DFT results

Zr3Co3GeSi2 [P-62m, no. 189] by r2SCAN meta-GGA => computed E_gap 0.00 eV
Bi2B6O9 [C2, no. 5] by HSE06 hybrid DFT => computed E_gap 1.08 eV
CdTh4Te3 [Im-3m, no. 229] by HSE06 hybrid DFT => computed E_gap 0.00 eV
BaCuFeF6 [P2_1/c, no. 14] by r2SCAN+U => computed E_gap 0.39 eV
Cu2RhIrRe2S8 [I-42m, no. 121] by HSE06 hybrid DFT => computed E_gap 1.11 eV
Ca3Ga3As4 [C2/m] by r2SCAN meta-GGA => computed E_gap 0.22 eV
Li3Nb3Mo4B20 [Immm, no. 71] by HSE06 hybrid DFT => computed E_gap 0.00 eV
RhInSb2 [P6_3/mmc, no. 194] by r2SCAN+rVV10 => computed E_gap 0.00 eV
Cu7O3 [C2/m, no. 12] by r2SCAN meta-GGA => computed E_gap 0.00 eV
AlPO4 [P4/m] by HSE06 hybrid DFT => computed E_gap 6.23 eV; vs observed: AlPO4 (phase not stated): optical gap = 8.1 eV
famatinite (Cu3SbS4) by r2SCAN meta-GGA => computed E_gap 0.00 eV; vs observed: band gap = 0.74 eV (famatinite, 298 K)
alpha-CF4 by optB86b-vdW => computed E_gap 9.39 eV
La3Cr2N6 [I4/mmm] by r2SCAN meta-GGA => computed E_gap 0.00 eV
ThSi2-type YSi2 [I41/amd] by r2SCAN meta-GGA => computed E_gap 0.00 eV; vs observed: YSi2 (phase not stated): band gap = 0 eV (metallic, no gap)
Ca6HgO8 [Fm-3m, no. 225] by HSE06 hybrid DFT => computed E_gap 1.74 eV
wurtzite BeSe [P63mc] by r2SCAN+rVV10 => computed E_gap 3.61 eV; vs observed: BeSe (F-43m): band gap = 4.0 eV
Ti5Co2NiC5 [P4/mmm, no. 123] by r2SCAN meta-GGA => computed E_gap 0.00 eV
GaHfN [Cmcm, no. 63] by r2SCAN meta-GGA => computed E_gap 0.00 eV
Tl3Lu2CuCd3Zn3Mn2S13 [Cm, no. 8] by HSE06 hybrid DFT => computed E_gap 1.17 eV
Ge2Te [Cmcm, no. 63] by r2SCAN meta-GGA => computed E_gap 0.00 eV
ErFeZn2 [P4/nmm, no. 129] by r2SCAN meta-GGA (remark: 4f levels left out) => computed E_gap 0.00 eV
KCo2N2 [I4/mcm, no. 140] by r2SCAN meta-GGA => computed E_gap 0.00 eV
Mg6Bi3As [Ia-3, no. 206] by HSE06 hybrid DFT => computed E_gap 1.05 eV
MgCN2 [I-42d] by HSE06 hybrid DFT => computed E_gap 5.53 eV
Na5SnP3 [P2_1/c, no. 14] by HSE06 hybrid DFT => computed E_gap 1.75 eV
Ra2TiO4 [P2_1/c, no. 14] by HSE06 hybrid DFT => computed E_gap 5.27 eV
HgCd3Te4 [Pmn2_1, no. 31] by r2SCAN+rVV10 => computed E_gap 0.77 eV; vs observed: Cd0.75Hg0.25Te (alloy, F-43m): optical gap = 1.15 eV (film, electrodeposited as x = 0.72, annealed at 300 C with Hg loss, optical absorption)
Cu4Si [I4/m, no. 87] by r2SCAN meta-GGA => computed E_gap 0.00 eV
Ti5Mn4 [I4/mmm, no. 139] by r2SCAN meta-GGA => computed E_gap 0.00 eV
Li3Tc4ON7 [P6_3mc, no. 186] by r2SCANh => computed E_gap 0.53 eV
CuSnCl3 [R-3c, no. 167] by HSE06 hybrid DFT => computed E_gap 3.02 eV
NiGe2O5 [P-1] by r2SCAN+U => computed E_gap 3.05 eV